compound & space group & system & method & calculated band gap [eV] \\
\hline
L10 AuFe & - & - & HSE06 & 0.0 \\
monoclinic As$_{4}$CaGa$_{2}$Sr$_{2}$ & No. 12 & (001) biaxial strain, ε = -1.2% & HSE06 & 0.5 \\